Simulation summary

Within r2SCAN, Zn7Ni2Y (Cmmm, No. 65) (spin-paired calculation) is found to have a ΔHf of -0.24 eV per atom.
BeRbP (P6_3/mmc, No. 194) was studied in HSE06, where its V/N equals 22.4 Å^3/atom.
Zr2Fr5Br2F11 (I4/mmm, No. 139) was studied in HSE06, where its calculated smallest valence-to-conduction band separation at the same k-point equals 5.17 eV.
Ni3Fe3O8 (R-3m) was studied in r2SCAN+U, where its calculated density equals 5.46 g/cm^3, its energy above the convex hull of competing phases equals 5 meV/atom and its electronic density of states at the Fermi level N(EF) equals 0.29 per eV per atom.